{"compound": "largely disordered Au3Cr on amorphous Al2O3 with 7 O/nm² between them", "method": "DFT (r2SCAN)", "remark": "a learned potential made the glass", "vacuum work function of the separated metal slab [eV]": 5.588}
{"compound": "tetragonal AlInAs2(001) [zincblende (100)]/tetragonal Ba3In2O6(001)", "method": "r2SCAN+rVV10 with HSE06 band edges", "band offset VBM(AlInAs2) − VBM(Ba3In2O6) [eV]": 1.99, "band offset CBM(AlInAs2) − CBM(Ba3In2O6) [eV]": 1.27}